HoNaRbKF6 (No. 131) by SevenNet-l3i5 (machine-learned potential) => transverse speed of sound in a polycrystal 2.259 km/s, elastic Debye temperature 284.6 K
NbSc2SbO8 (No. 65) by r²SCAN => transverse speed of sound in a polycrystal 4.419 km/s, elastic Debye temperature 642.4 K
ordered Ga0.5Al0.5P0.5Sb0.5 (No. 26) by r²SCAN => transverse speed of sound in a polycrystal 3.115 km/s, elastic Debye temperature 354.5 K
B3 TiC by GGA-PBEsol => transverse speed of sound in a polycrystal 2.962 km/s, elastic Debye temperature 426.6 K; vs expt.: TiC (Fm-3m): transverse speed of sound = 6.1 km/s (ceramic, 96% dense, pulse-echo ultrasonic), Debye temperature = 841 K